Calculated properties

cubic SiC (carborundum) [F$\bar{4}$3m, cubic], Fe_Si at the C core of the 90° Shockley partial dislocation, Burgers vector 1/6⟨112⟩, line along ⟨110⟩, glide plane (111), core structure: glide set, with the double-period reconstruction, one defect per 12.3 Å of line by r²SCAN (remark: this method missed its lab check in Si) -> E$_{b}$ to the dislocation (E$_{b}$ > 0 attractive), E$_{F}$ at midgap, q$_{core}$ = 0, q$_{bulk}$ = -1 1.39 eV, E$_{b}$ to the dislocation (q = 0, E$_{b}$ > 0 attractive) 1.32 eV, E$_{b}$ to the dislocation (q = -1, E$_{b}$ > 0 attractive) 0.85 eV
Au [Fm-3m], interstitial H at the 1/2⟨110⟩ 60° dislocation, Burgers vector 1/2⟨110⟩, line along ⟨110⟩, glide plane (111), one defect per 8.7 Å of line by RPBE on PBEsol geometries (remark: the same calculation in r2SCAN missed its lab check in other metals) -> segregation energy to the dislocation, sign chosen so that positive means attraction 0.10 eV